Within BEEF-vdW, CuAuSn<sub>8</sub> (No. 21) (remark: doubtful: it includes the strain energy of another functional's geometry) is found to have an energy of mixing from AuSn4 and CuSn4 in the Ccce structure of 1.578 meV/atom.